{"compound": "Mo2MnB2", "space_group": "P4/mbm", "method": "r2SCAN meta-GGA", "formation energy per atom [eV atom⁻¹]": -0.50}
{"compound": "VCrCo₂Si₂", "space_group": "P2₁/m, No. 11", "method": "DFT (PBEsol)", "formation energy per atom [eV atom⁻¹]": -0.54}
{"compound": "Cu₅InTe₄", "space_group": "P4̄2m, No. 111", "method": "r2SCAN+rVV10", "cell volume per atom [A^3/atom]": 23.5}
{"compound": "PdVF5", "space_group": "P42/mnm", "method": "r2SCAN+U", "cell volume per atom [A^3/atom]": 13.3}
{"compound": "Cu2TiO5", "space_group": "P-1", "method": "r2SCAN meta-GGA", "volumetric mass density [g cm⁻³]": 4.71, "formation energy ΔE_cp relative to the most competing phases [meV per atom]": 60, "cohesion energy [eV atom⁻¹]": 4.91, "DOS at E_F [per eV per atom]": 0.18}
{"compound": "Zn₄Ge₄SbAs₇(331)", "space_group": "F4̄3m, No. 216", "method": "r2SCAN meta-GGA", "surface energy σ [J m⁻²]": 0.45}
{"compound": "GeNbO₃F", "space_group": "P2₁/c, No. 14", "method": "HSE06 hybrid DFT", "formation energy per atom [eV atom⁻¹]": -2.31}
{"compound": "Ti₄CoC₂", "space_group": "Cmcm, No. 63", "method": "r2SCAN meta-GGA", "net magnetization [μB/atom]": 0.00}